Simulation summary

1. K₂Ta₂WO₉ (space group #8), temperature: 800: PET-MAD corrected by r2SCAN, by classical dynamics mean CLTE, 300 K to 800 K (MD, DFT-corrected potential) 6.8 10⁻⁶/K